Calculated properties

| compound | space group | method | result |
|---|---|---|---|
| ScCo6Ga5 | Cmmm | r2SCAN | mean Bader charge (Sc) 1.44 e; mean Bader charge (Co) -0.41 e; mean Bader charge (Ga) 0.20 e |
| V5Ru2Ir | I4/mmm | r2SCAN | unscreened plasma energy of free electrons 4.65 eV; least unscreened plasma energy over polarisations 4.21 eV; lowest plasmon 10.82 eV; sunlight absorbed by an opaque piece 36 %; daylight through a 10 nm film 11 %; width of hyperbolic range 0.00 eV |
| tetragonal Cs3MoF6 | I4/mmm | HSE06 | calculated least direct gap 3.01 eV |
| orthorhombic BaPd2Al | Pmmn | r2SCAN | nearest neighbours (Pd–Al) 2.57 Å; nearest neighbours (Ba–Pd) 3.34 Å |
| orthorhombic LuPdGa2 | Cmcm | r2SCAN | mean Bader charge (Lu) 1.64 e; mean Bader charge (Pd) -1.20 e; mean Bader charge (Ga) -0.22 e |
| orthorhombic Ru2PdGa3 | Cmmm | r2SCAN | plasma frequency 4.73 eV; rms Fermi velocity 7.69 ×10⁵ m/s; resistivity times mean free path 17.3 ×10⁻¹⁶ Ω m²; lowest plasma frequency 4.02 eV; highest plasma frequency 5.29 eV; resistivity times mean free path along best axis 14.2 ×10⁻¹⁶ Ω m² |
| orthorhombic Ba5PdAg2O | Cmc2_1 | r2SCAN | mean Bader basin volume (Ba) 34.3 Å³; mean Bader basin volume (Pd) 42.7 Å³; mean Bader basin volume (Ag) 49.5 Å³; mean Bader basin volume (O) 19.3 Å³ |
| La4Al5Br2 | Cmmm | r2SCAN | elastic constant (C44) 33.1 GPa; elastic constant (C55) 48.9 GPa; elastic constant (C66) 26.0 GPa |
| monoclinic C15H14N2O3 | C2/c | r2SCAN+rVV10 | electrons per atom (filled shells, N 2p) 3.2; band centre from the valence band top (filled shells, N 2p) -5.91 eV |
| PuSbTe | P4/nmm | r2SCAN+rVV10 | magnetic moment 0.00 μB/atom |
| Hf3Pd4Bi2Sb2 | I-42m | HSE06 | calculated band gap 0.45 eV |
| monoclinic Li2BaGeTeSe3 | Cm | r2SCAN with spin–orbit coupling | r2SCAN gap with the coupling 1.30 eV |
| tetragonal Pd5PbSi | P4/mmm | r2SCAN | unscreened plasma energy of free electrons 3.36 eV; least unscreened plasma energy over polarisations 3.28 eV; plasmonic quality −ε1/ε2 at 633 nm 0.37; sunlight absorbed by an opaque piece 36 %; daylight through a 10 nm film 21 %; width of hyperbolic range 0.00 eV |
| cubic MnCoRuGe | F-43m | r2SCAN | bulk modulus 196 GPa |
| monoclinic Y5SiSe5 | C2/m | r2SCAN+rVV10 | calculated band gap 0.00 eV |
| hexagonal Y2RuGa3 | P6_3/mmc | r2SCAN | shear modulus 62.9 GPa; Young's modulus 158 GPa; Poisson ratio 0.25; density 7.28 g/cm³; hydrostatic bulk modulus 106 GPa; universal anisotropy index 0.33 |